According to rev-vdW-DF2//r²SCAN+rVV10, the ligand transfer F* + Sn(acac)2 → acac* + SnF(acac), which hands acac to a top In atom (originally bonded to 6 F) on InF3 surface with (01-12) orientation (1.17 nm² cell) (remark: not checked against measurements; crowded by its periodic images) has a reactant adsorption energy before reaction (negative means binding) of -1.53 eV.
According to B2GP-PLYP-D3(BJ)//ωB97X-D3(BJ), gaseous Ta(O)H(OiPr)2 (name: hydridodiisopropoxooxotantalum) (remark: not checked against measurements) has a vertical ionization energy of 10.26 eV and an adiabatic ionization potential with rearrangement of the cation of 7.34 eV.
According to PBEsol at r²SCAN's lattice, O on C's site next to interstitial H in 4H-SiC (P63mc) (4H polytype, charge -1, C1 symmetry, local vibrational mode: the highest of 4) has a harmonic frequency ω of 1801 cm-1.
According to HSE06 at r²SCAN's lattice, a gallium self-interstitial next to substitutional nitrogen on the oxygen site in beta-Ga2O3 (C2/m) (charge +2, at a 3-fold site of O and a 4-fold site of Ga, C1 but nearly Cs symmetry) has an average N–Ga bond length over 2 bonds to the defect N of 1.829 Å.
At the ωB97M-V//ωB97X-D3(BJ) level, gaseous CF3OCFCF (remark: not checked against measurements) shows an EA_ad of 2.74 eV.
According to r²SCAN on r²SCAN+rVV10 geometries, a surface W atom (bonded to 10 W, and to Hf of the adsorbate; level with the adsorbate-free surface's top heavy atom) beside the adsorbed product of the step HfCl4 → HfCl3* + Cl* on bare W(110) (coverage 0.88 per nm²) (remark: the product may have lower forms) has a ground-state partial charge on W from Bader analysis of -0.29 e and a net Bader charge of the core-ionized tungsten atom, core-hole charge included of -0.91 e.
At the B3LYP-D4/C-PCM level, the second intermediate in the aqueous cleavage of the B-O bond of B(OH)2-OSi(OH)3 (a cluster model of borosilicate glass) by water (helped by ethylenediamine) (3 further explicit waters, etchant at 1 mol/L, associative path; at this point: adduct) shows an interatomic distance r(B-O) for the bond to the departing group of 1.487 Å.
At the r2SCAN level, an O atom (neighbours Ga at 1.89 Å (which has 4 O), Ga at 1.91 Å (4 O), Zn at 2.06 Å (5 O), Zn at 2.11 Å (4 O)) in amorphous 1:3:6 indium-gallium-zinc oxide (defect-free, quenched sample 1) (remark: not checked against measurements; a learned potential made the glass) shows an initial-state oxygen 1s core-electron binding energy minus its mean value in the film without defects of 0.48 eV.